According to HSE06-D3(BJ)//r2SCAN+rVV10 with a ωB97M-V cluster correction, the etch step (*Si)2(*SiCl)SiCl + HF(g) → (*Si)2(*SiCl)SiF + HCl(g) (HF replacing Cl) on chlorine-passivated Si(100)-2×1 surface with one chlorine atom on each dimer atom (cell area 1.18 nm²) (remark: not checked against measurements) has an E_ads of the reactant (negative if bound) of -0.12 eV, a reaction energy from separated reactants to separated products of -0.11 eV, a reaction energy from separated reactants to adsorbed products of -0.29 eV and a desorption energy E_des of the volatile product of 0.17 eV.
According to ωB97M-V//r2SCAN+rVV10 with a CCSD(T) cluster correction, the ligand transfer F* + AlCl3 → Cl* + AlFCl2, which hands Cl to a top Si atom (originally bonded to 3 O and 1 F) on α-cristobalite SiO2(101) with 4.9 F atoms per nm² (1.63 nm² supercell) (remark: not checked against measurements) has a reactant adsorption energy before reaction (negative means binding) of -0.67 eV, a reaction energy from the separated reactants to the separated products of 0.30 eV, a reaction energy from the separated reactants to the adsorbed products, before desorption of -0.48 eV and a ΔE_des of the gaseous product of 0.77 eV.
According to HSE06-D3(BJ)//r2SCAN+rVV10, the etch step (*Ge)(*GeH)(*Si)Si(OH) + HF(g) → (*Ge)(*GeH)(*Si)SiF + H2O(g) (HF replacing OH) on slab of Si0.5Ge0.5(100) with OH and H bonded to the Si and Ge atoms of each dimer, respectively, on alternating sides of the row (reacting Si initially bonded to O (1.66 Å), Si (2.36 Å), Ge (2.40 Å) and Ge (2.47 Å), breaking the 1.66 Å bond, cell area 1.22 nm²) (remark: not checked against measurements; one random arrangement of the alloy) has an E_ads of the reactant (negative if bound) of -0.64 eV, a reaction energy from separated reactants to separated products of -0.36 eV, a reaction energy from separated reactants to adsorbed products of -0.64 eV and a desorption energy E_des of the volatile product of 0.28 eV.